r2SCAN meta-GGA predicts that a Sb substitutional on Si (SbSi) (5-fold site) in LaRhSi3 (I4mm) (substituted fraction x = 1/15) has a substitutional energy of 0.5 eV.